{"compound": "single W atom on unsupported pristine trigonal-prismatic (1H) monolayer WSe2 at 4% equibiaxial tensile strain", "method": "r2SCAN+rVV10", "remark": "not checked against measurements; the top is a crossing of two electronic states; assumes that the spin changes freely", "permeation barrier across the sheet, referenced to the lowest-energy site [eV]": 3.91}